Computed values

GGA-PBEsol predicts that UHg2(10-10) (space group P6/mmm) (film 13.2 angstroms in thickness) has a density of states within about 0.2 eV of the Fermi level of 1.852 states/eV per atom, a spin polarisation near the Fermi level of 58.05 % and a largest spin moment on one atom of 2.704 μB.

LDA gives ZrCuSn(11-20) (space group P-6m2) (film 8.8 angstroms in thickness) a density of states within about 0.2 eV of the Fermi level of 0.610 states/eV per atom.

BEEF-vdW predicts that Ti4Mo(010) (space group P21/m) (film 4.4 angstroms in thickness) has a density of states within about 0.2 eV of the Fermi level of 1.354 states/eV per atom.

HSE06 gives Hf3PdNi2Al3(10-10) (space group P-62m) (film 12.0 angstroms in thickness) a density of states within about 0.2 eV of the Fermi level of 0.379 states/eV per atom.

GGA-PBEsol gives TeSe(001) (space group P212121) (film 11.0 angstroms in thickness) (remark: doubtful) a density of states within about 0.2 eV of the Fermi level of 0.273 states/eV per atom.

LDA predicts that NbMoAl6(010) (space group C2/m) (film 9.7 angstroms in thickness) has a density of states within about 0.2 eV of the Fermi level of 0.339 states/eV per atom and a largest spin moment on one atom of 0.001 μB.

HISS predicts that a (001) film of IrPt (~8 Å thick, outermost Ir replaced by Rh) has a density of states within about 0.2 eV of the Fermi level of 0.695 states/eV per atom.

MVS gives CoPt2Ni(110) (space group P4/mmm) (film 3.8 angstroms in thickness) a density of states within about 0.2 eV of the Fermi level of 1.606 states/eV per atom, a spin polarisation near the Fermi level of -80.03 % and a largest spin moment on one atom of 2.317 μB.

HSE06 gives PtNi2Al3(10-10) (space group P-3m1) (film 10.8 angstroms in thickness) a density of states within about 0.2 eV of the Fermi level of 0.365 states/eV per atom.

r²SCAN gives LaAg2Sn(10-10) (space group P63/mmc) (film 12.4 angstroms in thickness) a density of states within about 0.2 eV of the Fermi level of 0.559 states/eV per atom.

GGA-PBEsol predicts that BaMg2PtAu(100) (space group I4mm) (film 8.7 angstroms in thickness) has a density of states within about 0.2 eV of the Fermi level of 0.432 states/eV per atom.

LDA gives Au3CuIn(110) (space group P21/c) (film 8.7 angstroms in thickness) a density of states within about 0.2 eV of the Fermi level of 0.311 states/eV per atom.

HSEsol predicts that V2IrTe6(110) (space group C2/m) (film 7.7 angstroms in thickness) has a density of states within about 0.2 eV of the Fermi level of 0.202 states/eV per atom, a spin polarisation near the Fermi level of 30.94 % and a largest spin moment on one atom of 2.278 μB.

r²SCAN gives Co4PdNi(110) (space group Amm2) (film 6.4 angstroms in thickness) a density of states within about 0.2 eV of the Fermi level of 0.903 states/eV per atom, a spin polarisation near the Fermi level of -71.63 % and a largest spin moment on one atom of 2.091 μB.

r2SCAN+rVV10 predicts that Cu3In2 (space group P-3m1) has a density of states within about 0.2 eV of the Fermi level of 0.231 states/eV per atom.

r²SCAN predicts that La3Pt2NiZnSn2(010) (space group Amm2) (film 12.9 angstroms in thickness) has a density of states within about 0.2 eV of the Fermi level of 0.656 states/eV per atom.

LDA predicts that Nb2MoCo(110) (space group Fm-3m) (film 8.8 angstroms in thickness) has a density of states within about 0.2 eV of the Fermi level of 1.002 states/eV per atom, a spin polarisation near the Fermi level of 8.66 % and a largest spin moment on one atom of 0.624 μB.

HSE06 predicts that Mg3Au2Zn (space group P4/mmm) has a density of states within about 0.2 eV of the Fermi level of 0.283 states/eV per atom.

r2SCAN-L gives Ti2Cr2C3N (space group R-3m) a density of states within about 0.2 eV of the Fermi level of 0.487 states/eV per atom.

PBEsol+D3(BJ) gives CaAu2Si2(100) (space group I4/mmm) (film 6.5 angstroms in thickness) (remark: doubtful) a density of states within about 0.2 eV of the Fermi level of 0.372 states/eV per atom.

r2SCAN+D3(BJ)-ATM gives Zr2NbSi2 (space group P4/mbm) a density of states within about 0.2 eV of the Fermi level of 0.398 states/eV per atom.

r2SCAN+rVV10 gives Fe4Ni(10-11) (space group R-3m) (film 4.2 angstroms in thickness) a density of states within about 0.2 eV of the Fermi level of 0.893 states/eV per atom, a spin polarisation near the Fermi level of -66.36 % and a largest spin moment on one atom of 3.086 μB.

vdW-DF-C09 gives the (110) surface of AgCuAu2Sn2 (space group Cmme) (10.6 Å film) a density of states within about 0.2 eV of the Fermi level of 0.358 states/eV per atom.

r²SCAN predicts that Mg6PtGa2(10-10) (space group P-62m) (film 13.4 angstroms in thickness) (remark: doubtful) has a density of states within about 0.2 eV of the Fermi level of 0.334 states/eV per atom.

HSE06 gives Ba2IrPdIn4(010) (space group Amm2) (film 11.3 angstroms in thickness) a density of states within about 0.2 eV of the Fermi level of 0.496 states/eV per atom.

r²SCAN predicts that LaAg2Al2(100) (space group I4/mmm) (film 4.5 angstroms in thickness) has a density of states within about 0.2 eV of the Fermi level of 0.874 states/eV per atom.

vdW-DF-cx gives RuIrCo3 (space group Imm2) a density of states within about 0.2 eV of the Fermi level of 1.426 states/eV per atom, a spin polarisation near the Fermi level of 9.57 % and a largest spin moment on one atom of 0.658 μB.

BLYP predicts that MoCo2Pt(100) (space group I-4m2) (film 3.7 angstroms in thickness) has a density of states within about 0.2 eV of the Fermi level of 1.622 states/eV per atom, a spin polarisation near the Fermi level of -38.03 % and a largest spin moment on one atom of 1.580 μB.

LDA predicts that UIrSi3 (space group I4mm) has a density of states within about 0.2 eV of the Fermi level of 1.603 states/eV per atom, a spin polarisation near the Fermi level of 67.65 % and a largest spin moment on one atom of 1.760 μB.

r²SCAN predicts that a (001) film of BaSnCuSe3 (ca. 9 Å thick, in the ordered crystal's own setting, outermost Se sites occupied by Te) has a density of states within about 0.2 eV of the Fermi level of 0.264 states/eV per atom.

BLYP predicts that hcp aluminum(10-11) (space group P63/mmc) (film 15.3 angstroms in thickness) has a density of states within about 0.2 eV of the Fermi level of 0.402 states/eV per atom.

HISS+SOC predicts that the (001) face of Hf2N (dihafnium nitride) (space group Pnnm) (film 4.8 angstroms in thickness) has a density of states within about 0.2 eV of the Fermi level of 0.661 states/eV per atom.